With G0W0@r2SCAN (with r2SCAN's spin-orbit coupling added), we obtain for La2(CN2)3 (C2/c) a calculated min. direct gap (G0W0, incl. SOC) of 5.18 eV and a calculated energy difference between the lowest direct and fundamental quasiparticle gaps (G₀W₀ including spin–orbit coupling) of 0.14 eV.

With G0W0@r2SCAN (with r2SCAN's spin-orbit coupling added), we obtain for CdZn4S5 (#82) a calculated min. direct gap (G0W0, incl. SOC) of 3.32 eV and a calculated energy difference between the lowest direct and fundamental quasiparticle gaps (G₀W₀ including spin–orbit coupling) of 0.00 eV.